According to PET-OMat-S (machine-learned potential), BiZnBaH (P3m1, No. 156) (in the SrZnBiH lattice) has an arithmetic mean of the Voigt and Reuss shear moduli of 30.91 GPa, a VRH-averaged elastic modulus E of 77.61 GPa, an elastic constant C11 of 113.0 GPa, an elastic constant C12 of 36.32 GPa, an elastic constant C13 of 33.34 GPa and an elastic constant C33 of 63.36 GPa.
At the DFT-r2SCAN level, Zr27O49 (P3m1, No. 156) (under biaxial strain of +0.8% in the (11-20) plane) shows a volume of 11.7 Å³/atom.
According to DFT-PBEsol, tantalum(IV) carbide (P6_3/mmc, No. 194) has a D(E) averaged from about 0.2 eV below to about 0.2 eV above EF of 0.419 states/eV per atom and a mean carrier speed at the Fermi energy of 6.388 10⁵ m/s.
According to DFT-HSE06, a two-dimensional structure of ordered GeSe0.5Te0.5 has a computed energy band gap of 0.91 eV.
At the DD-RSH-CAM+SOC level, C22H12S4 (P-1, No. 2) shows a computed energy band gap of 2.99 eV.
At the BEEF-vdW level, TaZrHfTiSe8 (Cm, No. 8) (pressure: 1 GPa) shows a volume of 24.1 Å³/atom.
According to DFT-PBEsol, Na2CsAsO4 (I-42m, No. 121) (remark: without LO-TO splitting) has a top zone-centre optical mode of 768 1/cm.
At the MS2 level, Sn3Co2 (P-3m1, No. 164) shows a D(E) averaged from about 0.2 eV below to about 0.2 eV above EF of 0.470 states/eV per atom.
At the DFT-r2SCAN level, Ga5AlN3As3 (P3m1) (+1.2% biaxial strain in the (0001) plane) shows a volume of 16.8 Å³/atom.
According to MS2, aluminium nitride (applied [1-100]–[11-20] shear of +1.5%) has a hole effective mass mh* harmonically averaged over directions of 0.683 m_e.
At the SOGGA level, Al3Co2W3 (P-62m, No. 189) (under biaxial strain of -1.2% in the (11-20) plane) shows a computed energy band gap of 0.00 eV.
At the DFT-r2SCAN level, AuRh7 (Fm-3m, No. 225) shows a bulk modulus B of 261 GPa.